* single Ni adatom at a close-packed step on the Au(100) surface: GGA-PBEsol ΔE(terrace → step foot) -0.208 eV